DFT results

SrRuAsO6 (space group No. 162), random substitutional alloy; r2SCAN; average magnitude of the local O spin moment (atomic spheres) 0.05 μB
CaCrAlO4 (space group No. 62), random substitutional alloy; r2SCAN+U; average magnitude of the local Cr spin moment (atomic spheres) 2.42 μB